Relaxed structures from a DFT study of a Si vacancy near the interface of Si4O5N2 on Si(001)

They can include metastable forms and reference structures, such as a clean host or a free molecule. Learned potentials proposed many of the starting structures, and made any amorphous part.

A periodic cell (H6N22O54Si153, charge -1, net moment 1 μB), relaxed in r2SCAN:
235
Lattice="11.5491 0 0 0 11.5491 0 -0.5436 -0.5228 28.8671" pbc="T T T"
O 10.911 7.298 0.16
O 3.298 11.328 0.319
O 0.392 11.357 0.297
Si 10.297 11.423 0.499
Si 9.297 3.846 0.566
O 5.137 6.03 0.588
Si 4.565 7.543 0.65
Si 4.941 11.256 0.622
Si 2.192 3.563 0.65
Si 5.192 3.287 0.825
Si 9.467 7.454 1.003
Si 2.266 7.599 1.014
Si 1.842 11.358 1.12
Si 9.556 1.794 1.811
O 5.55 8.079 1.832
Si 5.463 5.243 2.034
Si 1.788 5.534 2.017
Si 9.547 9.586 1.962
Si 5.478 1.461 2.133
Si 1.832 1.835 2.232
Si 9.373 5.521 2.224
Si 5.528 9.669 2.287
Si 1.811 9.432 2.382
Si 7.575 1.727 3.262
Si 11.346 1.868 3.414
Si 7.382 5.613 3.411
Si 11.398 5.569 3.425
Si 7.609 9.66 3.393
Si 3.642 5.567 3.505
Si 11.331 9.466 3.518
Si 3.69 1.732 3.632
Si 3.683 9.574 3.742
Si 7.483 3.659 4.728
Si 7.489 7.616 4.707
Si 7.574 -0.056 4.822
Si 11.346 7.507 4.815
Si 11.352 11.459 4.79
Si 3.689 3.695 4.917
Si 11.369 3.717 4.859
Si 3.69 7.52 4.877
Si 3.633 -0.093 5.056
Si 9.397 7.541 6.142
Si 5.649 -0.11 6.228
Si 9.465 -0.091 6.202
Si 1.735 3.696 6.239
Si 5.635 3.685 6.218
Si 9.398 3.718 6.154
Si 1.725 7.543 6.191
Si 5.632 7.565 6.189
Si 1.658 -0.101 6.26
Si 9.397 5.636 7.547
Si 1.698 9.486 7.539
Si 9.431 9.489 7.516
Si 1.712 1.797 7.619
Si 5.617 1.783 7.599
Si 9.441 1.821 7.569
Si 1.734 5.639 7.586
Si 5.639 5.637 7.561
Si 5.608 9.492 7.557
Si 3.669 1.775 8.927
Si 7.529 1.789 8.95
Si 3.689 5.649 8.926
Si 11.335 5.631 8.925
Si 3.638 9.51 8.876
Si 7.526 9.503 8.922
Si 11.345 9.495 8.908
Si 11.347 1.803 8.961
Si 7.516 5.654 8.971
Si -0.194 -0.142 10.305
Si 3.655 -0.147 10.282
Si 7.521 -0.136 10.316
Si -0.175 3.709 10.318
Si 3.677 3.696 10.277
Si 7.505 3.705 10.298
Si 3.65 7.614 10.264
Si 7.491 7.61 10.314
Si 11.344 7.586 10.264
Si 9.429 3.655 11.632
Si 1.719 7.558 11.637
Si 9.442 7.618 11.638
Si 1.748 -0.152 11.67
Si 9.445 -0.151 11.691
Si 5.566 -0.121 11.655
Si 1.777 3.669 11.671
Si 5.58 3.73 11.661
Si 5.537 7.743 11.669
Si 9.466 5.626 12.856
Si 5.5 5.754 12.877
Si 5.548 1.783 13.024
Si 1.762 5.612 12.989
Si 1.749 9.469 12.998
Si 1.773 1.747 13.083
Si 9.444 1.764 13.065
Si 9.422 9.498 13.091
Si 5.513 9.638 13.162
Si 7.495 5.796 14.053
Si -0.221 5.442 14.256
Si -0.175 1.694 14.443
Si 7.474 1.728 14.381
Si 3.68 5.769 14.378
Si -0.139 9.417 14.398
Si 3.694 1.711 14.491
Si 7.497 9.636 14.52
Si 7.311 3.867 15.282
Si -0.116 7.362 15.541
Si 7.496 7.559 15.613
Si 3.599 3.796 15.725
Si 3.834 11.163 15.682
Si -0.14 -0.249 15.821
Si -0.272 3.6 15.832
Si 3.716 7.599 15.971
Si 7.623 -0.015 16.06
Si 9.055 3.858 16.739
Si 5.599 4.438 16.799
Si 9.477 7.088 16.768
Si 1.7 6.863 16.949
Si 1.87 0.078 16.955
H 1.892 1.584 16.977
Si 5.738 6.795 16.972
Si 1.698 4.357 17.056
Si 5.561 -0.074 17.288
N 9.284 5.426 17.408
Si 9.693 -0.054 17.459
O 8.294 2.756 17.772
O 5.394 10.101 18.248
O 6.026 3.936 18.345
O 1.332 7.797 18.266
N 5.643 1.323 18.425
N 9.768 7.627 18.416
O 10.231 1.11 18.524
O 1.984 3.689 18.542
O 6.285 6.94 18.525
O 9.473 10.229 18.463
Si 6.889 2.58 18.592
Si 9.702 6 18.94
Si 1.854 -0.086 19.314
Si 9.384 8.93 19.42
O 11.131 5.433 19.463
N 3.562 -0.128 19.633
O 3.412 8.647 19.57
Si 4.432 9.918 19.561
Si 1.803 8.352 19.697
Si 4.54 1.297 19.785
N 1.049 1.461 19.916
Si 7.141 7.045 19.891
Si 10.873 1.308 20.015
Si 1.922 3.013 20.013
N 7.799 8.649 20.02
N 1.184 9.973 20.049
O 7.404 2.302 20.099
N 8.491 5.911 20.127
N 3.482 2.505 20.568
O 1.362 7.082 20.709
O 7.555 -0.321 20.809
Si 0.449 5.681 20.816
O 10.366 9.02 20.768
O 5.404 9.676 20.838
O 10.607 -0.01 20.907
O 10.16 2.491 20.882
O 1.321 4.268 20.968
H 6.16 6.82 20.955
Si 7.011 9.726 21.07
Si 7.048 1.17 21.225
Si -0.101 10.188 21.17
N 5.369 1.145 21.347
Si 9.017 5.629 21.727
N 10.751 5.851 22.033
H 2.899 0.51 22.096
Si 3.878 1.599 22.065
Si 9.261 2.656 22.245
O 8.629 4.14 22.225
O 8.007 1.635 22.444
O 8.106 6.671 22.576
O 7.325 9.257 22.608
O 0.537 10.37 22.668
Si 7.235 7.804 23.316
O 5.645 7.418 23.371
O 10.183 2.438 23.55
O 3.946 2.045 23.64
H 1.279 4.75 23.727
Si 10.958 6.155 23.716
O 10.793 7.742 24.066
Si 1.008 10.888 24.154
H 7.076 4.38 24.338
N 0.862 5.462 24.311
O 3.227 8.088 24.335
O 2.516 -0.072 24.374
O 9.654 5.528 24.475
O 0.059 0.553 24.633
Si 4.709 7.512 24.686
Si 3.582 1.042 24.908
Si 10.489 1.67 24.932
N 7.835 7.746 24.924
N 0.877 9.482 25.121
N 7.11 4.95 25.171
Si 8.386 6.085 25.32
Si 10.903 8.754 25.335
O 4.916 0.275 25.419
O 4.599 6.028 25.377
O 9.788 9.917 25.429
Si 2.195 8.502 25.54
O 9.209 0.926 25.593
N 5.377 8.623 25.819
O 10.998 2.789 25.971
Si 1.348 5.551 25.965
Si 7.059 8.833 26.032
N 7.271 10.556 26.022
O 3.031 1.953 26.129
Si 5.733 5.145 26.168
O 1.812 7.079 26.22
Si 8.9 11.021 26.237
O 2.477 4.472 26.393
O 2.957 9.385 26.649
Si 5.931 -0.077 26.652
O 10.879 7.915 26.715
N 5.096 3.674 26.793
N 8.866 6.157 26.947
Si 3.401 3.288 27.011
N 0.003 5.259 27.007
Si 4.451 9.107 27.169
O 6.49 1.301 27.302
Si -0.398 3.618 27.343
O 6.291 6.036 27.418
Si 10.456 6.514 27.424
O 7.451 8.385 27.552
O 9.226 11.019 27.83
Si 6.076 2.755 27.929
Si 7.623 6.8 27.949
N 5.096 10.543 27.879
O 0.721 2.833 28.194
O 4.37 7.891 28.215
O 9.886 3.597 28.316
O 7.43 3.452 28.474
H 1.203 7.324 28.526
N 3.187 2.989 28.726

A periodic cell (H6N22O54Si153, charge -1, net moment 1 μB), relaxed in r2SCAN:
235
Lattice="11.5491 0 0 0 11.5491 0 -0.5436 -0.5228 28.8671" pbc="T T T"
O 10.913 7.293 0.161
O 3.293 11.339 0.328
O 0.391 11.367 0.311
Si 10.295 11.427 0.51
Si 9.301 3.844 0.573
O 5.13 6.031 0.598
Si 4.938 11.256 0.627
Si 2.194 3.561 0.659
Si 4.562 7.545 0.659
Si 5.19 3.284 0.832
Si 9.47 7.455 1.006
Si 2.262 7.604 1.026
Si 1.839 11.367 1.135
Si 9.553 1.799 1.828
O 5.543 8.082 1.844
Si 5.458 5.243 2.044
Si 1.785 5.537 2.029
Si 9.544 9.588 1.969
Si 5.473 1.462 2.147
Si 9.372 5.525 2.232
Si 1.826 1.843 2.253
Si 5.521 9.674 2.295
Si 1.806 9.439 2.393
Si 7.568 1.737 3.28
Si 11.337 1.883 3.44
Si 7.378 5.621 3.42
Si 11.391 5.577 3.443
Si 7.603 9.668 3.4
Si 3.638 5.574 3.518
Si 11.324 9.477 3.532
Si 3.687 1.742 3.65
Si 3.677 9.584 3.753
Si 7.471 3.673 4.749
Si 7.479 7.626 4.717
Si 7.564 -0.05 4.835
Si 11.34 -0.08 4.812
Si 11.336 7.52 4.831
Si 3.68 3.707 4.937
Si 11.351 3.734 4.894
Si 3.682 7.53 4.889
Si 3.623 -0.084 5.071
Si 5.639 -0.1 6.244
Si 9.448 -0.08 6.224
Si 5.624 3.704 6.242
Si 9.371 3.742 6.195
Si 1.718 7.56 6.205
Si 5.622 7.581 6.204
Si 9.383 7.56 6.157
Si 1.649 -0.088 6.278
Si 1.727 3.714 6.265
Si 9.408 9.501 7.544
Si 1.702 1.81 7.639
Si 5.604 1.795 7.615
Si 9.417 1.83 7.597
Si 1.722 5.665 7.609
Si 5.621 5.661 7.586
Si 9.36 5.678 7.586
Si 1.688 9.499 7.559
Si 5.592 9.506 7.578
Si 3.661 1.789 8.947
Si 11.314 5.649 8.937
Si 3.626 9.527 8.903
Si 11.331 9.503 8.922
Si 7.503 1.805 8.983
Si 11.333 1.813 8.976
Si 3.677 5.685 8.959
Si 7.472 5.721 9.028
Si 7.498 9.523 8.958
Si 3.65 -0.132 10.312
Si 11.345 -0.135 10.315
Si -0.187 3.724 10.323
Si 3.671 3.72 10.285
Si 7.499 3.744 10.304
Si 3.622 7.649 10.318
Si 11.306 7.596 10.279
Si 7.496 -0.124 10.358
Si 7.397 7.684 10.421
Si 9.421 3.67 11.64
Si 1.737 -0.155 11.683
Si 5.544 -0.075 11.717
Si 9.438 -0.147 11.702
Si 1.766 3.681 11.669
Si 5.58 3.812 11.655
Si 1.676 7.551 11.655
Si 9.404 7.629 11.656
Si 5.418 7.87 11.842
Si 9.448 5.636 12.871
Si 5.468 5.804 12.919
Si 5.58 1.872 13
Si 1.76 5.604 13.006
Si 1.704 9.458 13.01
Si 1.776 1.755 13.069
Si 9.456 1.77 13.065
Si 9.396 9.503 13.102
Si 5.379 9.873 13.473
Si 7.48 5.816 14.069
Si -0.23 5.43 14.255
Si -0.158 1.687 14.439
Si 7.495 1.742 14.38
Si 3.725 1.773 14.435
Si 3.663 5.758 14.424
Si -0.175 9.391 14.399
Si 7.512 9.648 14.573
Si 7.317 3.874 15.284
Si -0.101 7.339 15.547
Si 4.028 11.169 15.474
Si 3.615 3.782 15.735
Si 7.489 7.557 15.655
Si -0.093 -0.269 15.799
Si -0.262 3.583 15.827
Si 3.714 7.663 15.896
Si 7.718 -0.007 16.064
Si 9.071 3.845 16.724
Si 1.989 -0.099 16.841
Si 5.612 4.424 16.807
Si 9.493 7.069 16.768
H 2.177 1.399 16.869
Si 1.756 6.829 16.909
Si 1.707 4.336 17.043
Si 5.697 6.778 16.974
Si 5.661 -0.113 17.253
N 9.299 5.406 17.405
Si 9.757 -0.078 17.457
O 8.313 2.731 17.744
O 1.368 7.736 18.246
O 5.415 10.065 18.188
O 6.042 3.901 18.349
N 5.664 1.285 18.381
N 9.809 7.598 18.415
O 10.252 1.096 18.519
O 2.002 3.644 18.519
O 6.265 6.919 18.533
O 9.524 10.202 18.453
Si 6.912 2.549 18.564
Si 9.725 5.972 18.936
Si 1.897 -0.152 19.252
Si 9.423 8.902 19.411
O 11.144 5.386 19.462
O 3.445 8.606 19.539
Si 4.465 9.875 19.515
N 3.598 -0.171 19.59
Si 1.836 8.298 19.67
Si 4.567 1.256 19.753
N 1.092 1.399 19.847
Si 7.155 7.022 19.876
Si 10.916 1.272 19.999
Si 1.951 2.966 19.983
N 7.832 8.622 19.995
N 1.216 9.926 20.015
O 7.437 2.253 20.064
N 8.507 5.89 20.119
N 3.508 2.459 20.543
O 1.393 7.034 20.693
O 7.593 -0.356 20.79
Si 0.472 5.636 20.807
O 10.399 8.991 20.764
O 5.439 9.647 20.79
O 10.652 -0.044 20.892
O 10.217 2.455 20.881
O 1.34 4.214 20.949
H 6.193 6.813 20.96
Si 7.042 9.694 21.046
Si 7.083 1.135 21.199
Si -0.057 10.153 21.151
N 5.402 1.109 21.314
Si 9.036 5.605 21.717
Si 3.911 1.556 22.04
N 10.773 5.825 22.029
H 2.943 0.456 22.073
Si 9.297 2.628 22.23
O 8.658 4.108 22.2
O 8.042 1.605 22.417
O 8.121 6.637 22.578
O 7.338 9.224 22.586
O 0.583 10.342 22.649
Si 7.246 7.777 23.308
O 5.654 7.4 23.372
O 3.971 2.011 23.614
O 10.2 2.423 23.55
H 1.3 4.747 23.731
Si 10.969 6.139 23.712
O 10.798 7.728 24.062
Si 1.027 10.867 24.142
H 7.08 4.365 24.344
N 0.871 5.451 24.317
O 3.236 8.072 24.338
O 2.53 -0.086 24.369
O 9.665 5.513 24.475
O 0.068 0.528 24.614
Si 4.719 7.498 24.689
Si 3.598 1.029 24.897
Si 10.506 1.651 24.929
N 7.843 7.733 24.918
N 0.886 9.465 25.115
N 7.119 4.937 25.177
Si 8.396 6.071 25.319
Si 10.911 8.738 25.332
O 4.929 0.266 25.42
O 4.609 6.016 25.381
O 9.796 9.901 25.439
Si 2.204 8.487 25.542
O 9.224 0.91 25.593
N 5.384 8.612 25.821
O 11.016 2.766 25.975
Si 1.353 5.54 25.97
Si 7.067 8.823 26.027
N 7.279 10.547 26.025
O 3.046 1.95 26.112
Si 5.742 5.135 26.174
O 1.823 7.066 26.227
Si 8.909 11.009 26.243
O 2.481 4.461 26.398
O 2.964 9.374 26.649
Si 5.939 -0.086 26.658
O 10.891 7.898 26.711
N 5.102 3.664 26.8
N 8.872 6.147 26.948
Si 3.407 3.276 27.011
N 0.006 5.244 27.011
Si 4.458 9.098 27.172
O 6.495 1.293 27.311
Si -0.395 3.602 27.345
O 6.297 6.027 27.425
Si 10.462 6.502 27.426
O 7.46 8.376 27.547
O 9.227 11.018 27.839
Si 6.08 2.747 27.939
Si 7.63 6.792 27.949
N 5.097 10.538 27.883
O 0.719 2.823 28.207
O 4.375 7.886 28.221
O 9.883 3.582 28.312
O 7.429 3.447 28.487
H 1.199 7.329 28.538
N 3.187 2.979 28.728

A periodic cell (H6N22O54Si153), relaxed in r2SCAN:
235
Lattice="11.5491 0 0 0 11.5491 0 -0.5436 -0.5228 28.8671" pbc="T T T"
O 10.906 7.295 0.159
O 3.292 11.34 0.332
O 0.388 11.366 0.312
Si 10.292 11.43 0.507
Si 9.294 3.848 0.569
O 5.137 6.032 0.601
Si 4.936 11.259 0.627
Si 2.186 3.564 0.661
Si 4.562 7.544 0.658
Si 5.181 3.286 0.83
Si 9.463 7.455 1.002
Si 2.261 7.599 1.023
Si 1.836 11.365 1.134
Si 9.552 1.801 1.825
O 5.539 8.081 1.848
Si 5.458 5.241 2.044
Si 1.783 5.536 2.034
Si 9.541 9.588 1.965
Si 5.471 1.464 2.145
Si 9.372 5.525 2.231
Si 1.824 1.841 2.252
Si 5.52 9.673 2.293
Si 1.805 9.434 2.389
Si 7.569 1.734 3.277
Si 11.336 1.878 3.438
Si 7.38 5.613 3.425
Si 11.389 5.573 3.444
Si 7.603 9.663 3.397
Si 3.638 5.572 3.519
Si 11.323 9.471 3.526
Si 3.686 1.738 3.648
Si 3.675 9.58 3.75
Si 7.481 7.621 4.716
Si 7.563 -0.057 4.831
Si 11.34 -0.088 4.805
Si 7.477 3.663 4.754
Si 11.337 7.516 4.83
Si 3.682 3.701 4.936
Si 11.353 3.727 4.894
Si 3.683 7.527 4.888
Si 3.622 -0.089 5.067
Si 5.639 -0.11 6.238
Si 9.449 -0.094 6.217
Si 5.625 3.693 6.243
Si 9.379 3.724 6.204
Si 1.719 7.554 6.203
Si 5.623 7.574 6.203
Si 9.386 7.552 6.156
Si 1.648 -0.097 6.273
Si 1.73 3.705 6.264
Si 9.413 9.493 7.543
Si 1.704 1.797 7.636
Si 5.604 1.78 7.613
Si 9.429 1.802 7.603
Si 1.726 5.657 7.605
Si 5.623 5.652 7.582
Si 9.366 5.669 7.583
Si 1.691 9.493 7.557
Si 5.593 9.499 7.576
Si 3.661 1.768 8.947
Si 11.321 5.635 8.935
Si 3.628 9.517 8.901
Si 11.337 9.492 8.925
Si 7.506 1.787 8.975
Si 11.348 1.776 8.988
Si 3.68 5.674 8.954
Si 7.476 5.711 9.019
Si 7.502 9.516 8.953
Si 3.651 -0.151 10.322
Si -0.193 3.699 10.308
Si 3.668 3.703 10.272
Si 7.507 3.729 10.285
Si 3.621 7.639 10.315
Si 11.309 7.585 10.275
Si -0.171 -0.171 10.354
Si 7.505 -0.135 10.36
Si 7.403 7.675 10.409
Si 1.756 3.63 11.642
Si 9.42 3.662 11.63
Si 5.587 3.794 11.625
Si 9.408 7.629 11.648
Si 5.548 -0.076 11.716
Si 9.448 -0.143 11.704
Si 1.676 7.532 11.657
Si 5.426 7.873 11.828
Si 1.783 11.315 11.752
Si 9.448 5.632 12.853
Si 5.492 5.793 12.868
Si 5.584 1.874 12.996
Si 1.72 5.556 12.957
Si 1.771 1.724 13.071
Si 9.451 1.778 13.071
Si 1.792 9.352 13.127
Si 9.411 9.506 13.087
Si 5.406 9.874 13.473
Si 7.481 5.828 14.047
Si -0.242 5.418 14.249
Si 3.65 5.644 14.309
Si -0.163 1.678 14.443
Si 3.724 1.779 14.423
Si 7.485 1.76 14.389
Si -0.169 9.396 14.395
Si 7.538 9.695 14.56
Si 7.307 3.907 15.279
Si -0.166 7.342 15.522
Si 4.055 11.232 15.495
Si 7.504 7.596 15.605
Si 3.596 3.767 15.736
Si -0.092 -0.27 15.806
Si -0.293 3.582 15.822
Si 3.628 7.433 15.838
Si 7.723 0.023 16.077
Si 9.047 3.863 16.735
Si 1.988 -0.083 16.85
Si 5.581 4.454 16.798
Si 9.461 7.08 16.773
H 2.168 1.417 16.862
Si 1.641 6.838 16.914
Si 5.742 6.839 16.935
Si 1.681 4.322 17.034
Si 5.667 -0.07 17.27
N 9.277 5.423 17.408
Si 9.76 -0.056 17.462
O 8.287 2.757 17.753
O 1.357 7.784 18.23
O 5.402 10.094 18.179
O 6.02 3.943 18.331
N 5.653 1.323 18.394
N 9.786 7.622 18.407
O 10.248 1.125 18.515
O 1.995 3.666 18.511
O 6.268 6.973 18.494
O 9.515 10.226 18.453
Si 6.89 2.589 18.582
Si 9.709 5.995 18.939
Si 1.89 -0.125 19.262
O 11.136 5.419 19.449
Si 9.412 8.927 19.412
O 3.436 8.632 19.514
Si 4.456 9.904 19.513
N 3.59 -0.144 19.591
Si 1.828 8.329 19.668
Si 4.555 1.283 19.769
N 1.082 1.425 19.844
Si 7.144 7.057 19.867
Si 10.906 1.295 20.003
Si 1.94 2.99 19.986
N 7.819 8.653 19.993
N 1.208 9.951 20.014
O 7.406 2.306 20.083
N 8.487 5.914 20.111
N 3.497 2.488 20.546
O 1.384 7.057 20.672
O 7.573 -0.321 20.782
Si 0.457 5.663 20.805
O 10.395 9.009 20.755
O 5.428 9.669 20.784
O 10.643 -0.027 20.885
O 10.204 2.477 20.881
O 1.325 4.24 20.935
H 6.153 6.835 20.921
Si 7.031 9.726 21.05
Si 7.067 1.167 21.21
Si -0.065 10.173 21.156
N 5.386 1.132 21.325
Si 9.019 5.631 21.717
N 10.759 5.852 22.019
H 2.918 0.49 22.07
Si 3.894 1.583 22.054
Si 9.288 2.653 22.237
O 8.646 4.132 22.192
O 8.033 1.629 22.421
O 8.098 6.671 22.555
O 7.328 9.254 22.585
O 0.578 10.357 22.646
Si 7.233 7.804 23.309
O 5.642 7.426 23.365
O 3.959 2.03 23.624
O 10.192 2.446 23.551
H 1.239 4.707 23.748
Si 10.959 6.157 23.71
O 10.796 7.743 24.06
Si 1.021 10.881 24.145
H 7.07 4.374 24.341
N 0.858 5.458 24.308
O 3.228 8.09 24.335
O 2.525 -0.073 24.364
O 9.644 5.531 24.453
O 0.059 0.544 24.602
Si 4.709 7.513 24.687
Si 3.589 1.039 24.905
Si 10.5 1.665 24.93
N 7.834 7.748 24.915
N 0.879 9.48 25.115
N 7.106 4.95 25.17
Si 8.383 6.084 25.314
Si 10.905 8.752 25.335
O 4.922 0.276 25.421
O 4.599 6.029 25.373
O 9.788 9.914 25.436
Si 2.196 8.499 25.54
O 9.219 0.923 25.591
N 5.377 8.623 25.822
O 11.02 2.777 25.971
Si 1.342 5.547 25.964
Si 7.06 8.835 26.03
N 7.273 10.559 26.026
O 3.034 1.956 26.119
Si 5.73 5.146 26.169
O 1.809 7.074 26.214
Si 8.903 11.022 26.242
O 2.469 4.467 26.393
Si 5.932 -0.075 26.659
O 10.882 7.909 26.71
O 2.956 9.379 26.653
N 5.092 3.675 26.798
N 8.865 6.157 26.941
Si 3.397 3.287 27.012
N -0.002 5.252 27.008
Si 4.451 9.105 27.174
O 6.489 1.304 27.31
Si -0.403 3.611 27.345
O 6.288 6.037 27.418
Si 10.454 6.511 27.422
O 7.456 8.385 27.547
O 9.225 11.028 27.837
Si 6.07 2.757 27.936
Si 7.622 6.799 27.945
N 5.092 10.546 27.884
O 0.704 2.832 28.216
O 4.372 7.893 28.224
O 9.866 3.586 28.298
O 7.414 3.458 28.498
H 1.196 7.319 28.535
N 3.177 2.988 28.729

A periodic cell (H6N22O54Si153), relaxed in r2SCAN:
235
Lattice="11.5491 0 0 0 11.5491 0 -0.5436 -0.5228 28.8671" pbc="T T T"
O 10.92 7.295 0.169
O 0.4 11.346 0.297
O 3.307 11.32 0.32
Si 10.305 11.416 0.493
Si 2.2 3.553 0.645
Si 9.303 3.841 0.568
O 5.145 6.022 0.587
Si 4.573 7.535 0.65
Si 4.95 11.248 0.621
Si 5.202 3.279 0.823
Si 9.473 7.448 1.006
Si 2.273 7.592 1.01
Si 1.85 11.349 1.117
Si 9.562 1.786 1.804
O 5.554 8.069 1.839
Si 5.47 5.234 2.031
Si 1.792 5.526 2.009
Si 9.552 9.581 1.958
Si 5.486 1.453 2.131
Si 1.837 1.826 2.227
Si 9.377 5.515 2.225
Si 5.535 9.661 2.285
Si 1.818 9.423 2.379
Si 7.584 1.719 3.254
Si 11.351 1.86 3.405
Si 7.386 5.607 3.408
Si 11.404 5.561 3.416
Si 7.617 9.653 3.388
Si 3.646 5.56 3.497
Si 11.336 9.458 3.513
Si 3.696 1.724 3.625
Si 3.689 9.567 3.739
Si 7.491 3.65 4.719
Si 7.496 7.608 4.7
Si 7.581 -0.062 4.815
Si 11.373 3.709 4.847
Si 11.351 7.498 4.806
Si 11.358 11.453 4.781
Si 3.694 3.688 4.908
Si 3.695 7.511 4.87
Si 3.639 11.45 5.05
Si 9.405 3.709 6.144
Si 9.403 7.528 6.134
Si 9.472 -0.096 6.194
Si 1.737 3.687 6.224
Si 5.643 3.676 6.203
Si 1.729 7.534 6.181
Si 5.638 7.556 6.18
Si 5.657 11.434 6.219
Si 1.662 -0.106 6.25
Si 5.647 5.625 7.547
Si 9.408 5.624 7.542
Si 1.701 9.479 7.524
Si 5.615 9.485 7.542
Si 9.438 9.48 7.498
Si 1.713 1.794 7.605
Si 5.625 1.78 7.587
Si 9.447 1.816 7.562
Si 1.735 5.627 7.571
Si 3.673 1.779 8.903
Si 7.533 1.783 8.943
Si 3.693 5.626 8.9
Si 11.347 5.622 8.925
Si 3.643 9.503 8.854
Si 7.535 9.493 8.903
Si 11.347 9.489 8.894
Si 11.352 1.802 8.953
Si 7.523 5.632 8.959
Si 3.648 -0.143 10.244
Si 3.649 7.591 10.22
Si 7.534 -0.149 10.3
Si 11.347 -0.147 10.285
Si -0.165 3.702 10.322
Si 3.681 3.687 10.27
Si 7.509 3.692 10.305
Si -0.193 7.586 10.254
Si 7.521 7.594 10.284
Si 1.746 -0.155 11.637
Si 5.557 -0.126 11.616
Si 9.437 3.65 11.635
Si 1.742 7.559 11.62
Si 9.456 7.61 11.632
Si 5.545 7.68 11.603
Si 9.449 -0.15 11.69
Si 1.79 3.668 11.677
Si 5.576 3.703 11.665
Si 9.483 5.623 12.856
Si 5.514 5.732 12.874
Si 5.55 1.747 13.027
Si 1.776 5.622 12.988
Si 1.88 9.481 12.968
Si 5.497 9.578 13.037
Si 1.766 1.729 13.072
Si 9.445 1.762 13.072
Si 9.44 9.494 13.077
Si 7.511 5.791 14.047
Si -0.205 5.451 14.261
Si -0.171 1.696 14.449
Si 7.471 1.724 14.39
Si 3.697 5.788 14.375
Si -0.065 9.419 14.38
Si 3.684 1.641 14.478
Si 7.459 9.622 14.512
Si 7.321 3.87 15.285
Si -0.104 7.376 15.542
Si 7.508 7.551 15.608
Si 3.61 3.778 15.729
Si -0.154 -0.256 15.815
Si -0.264 3.609 15.834
Si 3.778 11.125 15.846
Si 3.752 7.638 16.041
Si 7.614 -0.029 16.06
Si 9.063 3.864 16.749
Si 5.601 4.433 16.802
Si 9.489 7.099 16.782
Si 1.803 0.074 17.025
H 1.896 1.577 16.984
Si 5.768 6.8 16.997
Si 1.7 6.899 16.971
Si 1.716 4.351 17.063
Si 5.595 -0.108 17.35
N 9.299 5.434 17.411
Si 9.689 -0.065 17.47
O 8.302 2.759 17.778
O 6.027 3.927 18.341
O 1.33 7.819 18.289
O 5.431 10.076 18.307
N 5.648 1.316 18.431
N 9.77 7.632 18.427
O 10.246 1.103 18.517
O 1.986 3.683 18.547
O 6.324 6.922 18.535
O 9.459 10.226 18.474
Si 6.898 2.577 18.601
Si 9.714 6.002 18.952
Si 1.855 -0.09 19.372
Si 9.381 8.929 19.439
O 11.149 5.442 19.464
N 3.571 -0.136 19.639
O 3.418 8.639 19.593
Si 4.441 9.907 19.608
Si 1.809 8.352 19.732
Si 4.545 1.294 19.8
N 1.052 1.46 19.938
Si 7.157 7.033 19.919
Si 10.872 1.306 20.021
Si 1.928 3.012 20.027
N 7.799 8.643 20.042
O 7.409 2.293 20.103
N 8.507 5.902 20.138
N 1.194 9.969 20.093
N 3.489 2.502 20.572
O 1.372 7.076 20.726
O 7.554 -0.328 20.815
Si 0.455 5.678 20.831
O 10.368 9.018 20.78
O 10.601 -0.016 20.902
O 10.155 2.491 20.879
O 5.405 9.667 20.886
O 1.329 4.265 20.973
H 6.16 6.799 20.964
Si 7.017 9.721 21.101
Si 7.055 1.164 21.237
Si -0.108 10.188 21.198
N 5.375 1.144 21.354
Si 9.029 5.622 21.744
N 10.761 5.843 22.043
H 2.906 0.51 22.098
Si 3.886 1.599 22.079
O 8.634 4.133 22.234
Si 9.27 2.652 22.255
O 8.015 1.63 22.451
O 8.115 6.675 22.572
O 7.346 9.258 22.632
O 0.519 10.386 22.692
Si 7.248 7.799 23.333
O 5.658 7.416 23.374
O 10.204 2.424 23.545
O 3.954 2.043 23.649
Si 10.971 6.148 23.729
H 1.253 4.7 23.756
O 10.811 7.734 24.075
Si 1.013 10.892 24.178
H 7.088 4.365 24.347
N 0.873 5.452 24.317
O 3.238 8.085 24.337
O 2.526 -0.075 24.374
O 9.659 5.521 24.473
O 0.077 0.56 24.668
Si 4.718 7.506 24.689
Si 3.591 1.035 24.918
Si 10.494 1.67 24.942
N 7.848 7.736 24.936
N 0.886 9.479 25.13
N 7.119 4.942 25.176
Si 8.396 6.073 25.331
Si 10.913 8.75 25.343
O 4.926 0.269 25.421
O 4.609 6.021 25.375
O 9.798 9.914 25.424
Si 2.207 8.499 25.542
O 9.209 0.921 25.587
N 5.388 8.614 25.823
O 10.983 2.802 25.975
Si 1.359 5.547 25.971
Si 7.069 8.825 26.041
N 7.28 10.547 26.023
O 3.037 1.946 26.135
Si 5.74 5.139 26.169
O 1.818 7.076 26.218
Si 8.908 11.015 26.233
O 2.487 4.467 26.398
Si 5.942 -0.084 26.654
O 10.883 7.915 26.724
O 2.968 9.38 26.652
N 5.104 3.666 26.793
Si 3.41 3.282 27.014
N 0.015 5.258 27.017
N 8.878 6.146 26.956
Si 4.462 9.1 27.172
O 6.501 1.294 27.302
Si -0.391 3.619 27.35
O 6.299 6.03 27.42
Si 10.466 6.511 27.432
O 7.46 8.378 27.56
O 9.237 11.015 27.826
Si 6.088 2.748 27.926
N 5.106 10.537 27.881
Si 7.631 6.791 27.954
O 0.732 2.824 28.186
O 4.381 7.887 28.22
O 9.904 3.603 28.337
O 7.442 3.445 28.469
H 1.211 7.323 28.523
N 3.197 2.981 28.728
